When a Ta interstitial defect (Ta_{i}) in monoclinic HfO2 (No. 14) (μ_tot(q = +2) = 1 μB, μ_tot(q = +1) = 0 μB) is calculated with r2SCAN + one-dimensional multiphonon theory with HSE06 coupling (remark: other routes probably dominate; near or past the s-wave limit, so it only shows fast capture; such values missed their lab check badly, and real capture can be far faster), the electron-capture cross section of the +2 charge state at 300 K, direct multiphonon process is 4.6e-14 cm².